With r2SCAN on r2SCAN+rVV10 geometries, we obtain for an O atom (bonded to H and C; donating an H bond to O) of intact adsorbed acetic acid on hydroxylated monoclinic ZrO2(-111), with 4.5 bridging OH per nm² (coverage 0.75 per nm²) (remark: at best metastable, as a reacted form is lower; a bond of the surface opens) a ground-state Bader charge of O of -1.25 e, a q_Bader(O) with the core hole (hole charge included) of -0.71 e and a Bader electrons gained by the adsorbate upon core-hole creation (overestimates the charge transfer) of 0.17.
Calculations on CH₄* → CH₃* + H* on Pt(111) with harmonic transition-state theory on r2SCAN+rVV10//rev-vdW-DF2 (remark: the same calculation in rev-vdW-DF2 missed its lab check on barriers) yield a log10 of the forward rate coefficient in s⁻¹ at 200 °C of 6.4, a log10 of the forward rate coefficient in s⁻¹ at 300 °C of 7.2, a log10 of the forward rate coefficient in s⁻¹ at 400 °C of 7.8, a base-10 logarithm of the per-site reverse rate constant in s⁻¹ at 300 °C and unit coverages of 5.6 and a log10 of the reaction probability per gas-surface collision at 300 °C of -3.8.